DFT results

YSc2Te4 in C2/m, (001) surface, 19.2 Å film / DFT-r2SCAN / calculated band gap: 0.00 eV
SrHOBr in P63mc, (11-20) surface, 6.2 Å film / DFT-HSE06 / surface energy: 0.38 J/m²
Ba$_2$Br$_2$CN$_2$ in No. 12 / PET-OMat-S (machine-learned potential) (remark: without LO-TO splitting) / top optical phonon: 1977 cm⁻¹
S$_4$TaZr in No. 10, $\mathrm{Ta_{i}}^{×}$ defect, cell size N$_{atoms}$ = 24 / HSE06+D3(BJ) / density of states within about 0.4 eV of the Fermi level: 0.379 states/eV per atom